Simulation summary

At the optB88-vdW level, a substitutional Y impurity at the Sr site in SrZnSb2 (strontium zinc antimonide) (space group P4/nmm, No. 129) (1 in 8) (remark: doubtful) shows a density of states within about 0.4 eV of the Fermi level of 0.183 states/eV per atom.
According to r²SCAN, W substituting for Ni in Ni (space group Fm-3m) (6.25% W) has a density of states within about 0.4 eV of the Fermi level of 1.124 states/eV per atom, a spin polarisation near the Fermi level of -67.14 %, a net spin moment of the cell of 7.844 μB and a largest spin moment on one atom of 0.820 μB.